## Pd7InSb2As2 (C2/m), (100) surface, 8.1 Å film
PBEsol results
work function: 4.57 eV

## Zn₂ZrMg (No. 225), (110) surface plane, 11.5 Å film
HSEsol results
work function: 4.40 eV

## GaPdY₂ (No. 123), (110) surface plane, 9.9 Å film
r2SCAN results
work function: 3.45 eV

## Ga₂Zn₂Pt₂Sc (No. 166), (0001) surface plane, 20.7 Å film
PBEsol results
work function: 4.00 eV

## TaZrHfS₆ (No. 8), sheet, 1 layer
r2SCAN+D3(BJ) results
remark: doubtful
work function: 5.28 eV

## AuHfN, (010) film, about 10 Å thick (on the ordered crystal's own axes), with Hg for the outermost Au
optB88-vdW results
work function: 4.10 eV

## MoNi2Si2 (P4/mbm), (100) surface, 16.8 Å film
rVV10 results
work function: 5.28 eV

## IrHf₂ (No. 139), (100) surface plane, 6.5 Å film
PBEsol results
work function: 3.74 eV